Sn-doped polar orthorhombic ZrO2 (Pca2₁) with Sn on 6.25% of cation sites, (001) thin film, in-plane biaxial strain +2%, one Zr30Sn2O64 quasirandom supercell, homogeneous ferroelectric switching with the path passing through the tetragonal polymorph; r2SCAN+rVV10 (remark: this method missed its lab check; the tetragonal structure is no minimum here, so the path may pass by others; real films switch at far lower fields); intrinsic E_c from the steepest slope of the path (forward): 8.1 MV/cm; intrinsic coercive field for backward switching, from the steepest slope of the energy path: 8.4 MV/cm
Si-doped polar orthorhombic Hf0.75Zr0.25O2 (Pca2₁) with Si on 6.25% of cation sites, fully relaxed, one Hf23Zr7Si2O64 SQS, uniform shift-across (SA) switching path through Pbcm, O passing through the cation planes; r2SCAN+rVV10 (remark: this method missed its lab check; real films switch at far lower fields); intrinsic E_c from the steepest slope of the path (forward): 20.1 MV/cm; intrinsic coercive field for backward switching, from the steepest slope of the energy path: 20.2 MV/cm
orthorhombic Pca2₁ Hf0.5Zr0.5O2, (101) epitaxial film, biaxial strain of +3%, alloy modelled by one Hf16Zr16O64 SQS, spatially uniform switching by oxygen transit through the metal planes, via Pbcm; r2SCAN (remark: the same calculation in r2SCAN+rVV10 missed its lab check; real films switch at far lower fields); intrinsic E_c from the steepest slope of the path (forward): 18.7 MV/cm; intrinsic coercive field for backward switching, from the steepest slope of the energy path: 18.6 MV/cm
wurtzite AlN with silicon substituted on 6.25% of cation sites and a compensating cation-vacancy concentration of 2.08% of cation sites, (0001) film, +3% biaxial strain, Al44Si3N48 SQS cell, homogeneous polarization switching via the h-BN-like structure; r2SCAN (remark: the same calculation in r2SCAN+rVV10 missed its lab check; real films switch at far lower fields); intrinsic E_c from the steepest slope of the path (forward): 24.2 MV/cm; intrinsic coercive field for backward switching, from the steepest slope of the energy path: 24.3 MV/cm
Hf0.5Zr0.5O2:(La,W) in the polar Pca2₁ phase, on 6.25% and 3.12% of cation sites respectively, 0 GPa, one Zr15Hf14La2WO64 quasirandom supercell, spatially uniform +P to −P switching, tetragonal pathway; PBEsol (remark: the same calculation in r2SCAN+rVV10 missed its lab check; real films switch at far lower fields); intrinsic E_c from the steepest slope of the path (forward): 9.4 MV/cm; intrinsic coercive field for backward switching, from the steepest slope of the energy path: 11.2 MV/cm
gadolinium-doped HfO2 in the polar Pca2_1 phase, Gd on 12.5% of cation sites with compensating V_O on 3.12% of O sites, (111) epitaxial film, biaxial strain of 0%, alloy modelled by one Hf28Gd4O62 SQS, spatially uniform switching by oxygen transit through the metal planes, via Pbcm; LDA (remark: the same calculation in r2SCAN+rVV10 missed its lab check; real films switch at far lower fields); intrinsic E_c from the steepest slope of the path (forward): 24.0 MV/cm; intrinsic coercive field for backward switching, from the steepest slope of the energy path: 28.9 MV/cm
polar orthorhombic (Pca21) Hf0.5Zr0.5O2 with Be on 3.12% of the cation sites and compensating vacancies on 1.56% of the O sites, (111) film at 0% biaxial strain, one quasi-random Zr16Hf15BeO63 cell, uniform polarization reversal with the polar and spacer layers swapping roles; r2SCAN (remark: the same calculation in r2SCAN+rVV10 missed its lab check; real films switch at far lower fields); intrinsic E_c from the steepest slope of the path (forward): 11.4 MV/cm; intrinsic coercive field for backward switching, from the steepest slope of the energy path: 11.1 MV/cm
Sc,F-codoped polar orthorhombic Hf0.5Zr0.5O2 (Pca2₁) with Sc on 3.12% of cation sites and F on 1.56% of anion sites, fully relaxed, one Zr16Hf15ScO63F SQS, uniform shift-across (SA) switching path through Pbcm, O passing through the cation planes; LDA (remark: the same calculation in r2SCAN+rVV10 missed its lab check; real films switch at far lower fields); intrinsic E_c from the steepest slope of the path (forward): 16.0 MV/cm; intrinsic coercive field for backward switching, from the steepest slope of the energy path: 16.0 MV/cm
wz-AlN:Ca,Si with 16.7% Ca and 16.7% Si as percentages of all cation sites, (0001) film, 0% biaxial strain, Al32Ca8Si8N48 SQS cell, homogeneous polarization switching via the h-BN-like structure; r2SCAN+rVV10 (remark: this method missed its lab check; real films switch at far lower fields); intrinsic E_c from the steepest slope of the path (forward): 41.9 MV/cm; intrinsic coercive field for backward switching, from the steepest slope of the energy path: 43.7 MV/cm
ZrO2:(La,Ta) in the polar Pca2₁ phase, on 6.25% and 6.25% of cation sites respectively, (001) epitaxial film, biaxial strain of 0%, alloy modelled by one Zr28La2Ta2O64 SQS, spatially uniform switching by oxygen transit through the metal planes, via Pbcm; r2SCAN+rVV10 (remark: this method missed its lab check; real films switch at far lower fields); intrinsic E_c from the steepest slope of the path (forward): 13.6 MV/cm; intrinsic coercive field for backward switching, from the steepest slope of the energy path: 13.4 MV/cm
wz-Al0.75Sc0.25N:Ca,Ti with 8.33% Ca and 8.33% Ti as percentages of all cation sites, zero stress, one Al28Sc12Ti4Ca4N48 SQS supercell, coherent switching path through the planar layered-hexagonal structure; PBEsol (remark: the same calculation in r2SCAN+rVV10 missed its lab check; real films switch at far lower fields); intrinsic E_c from the steepest slope of the path (forward): 8.7 MV/cm; intrinsic coercive field for backward switching, from the steepest slope of the energy path: 7.0 MV/cm
wz-AlN:Mg,W with 12.5% Mg and 4.17% W as percentages of all cation sites, zero stress, one Al40Mg6W2N48 SQS supercell, coherent switching path through the planar layered-hexagonal structure; LDA (remark: the same calculation in r2SCAN+rVV10 missed its lab check; real films switch at far lower fields); intrinsic E_c from the steepest slope of the path (forward): 16.5 MV/cm; intrinsic coercive field for backward switching, from the steepest slope of the energy path: 17.0 MV/cm